formula, space group, system, method, cell volume per atom [Å^3/atom]
Pb5SnS4Se2, P-3m1, (11-20) in-plane biaxial strain of -1.2%, LC-ωPBE, 26.3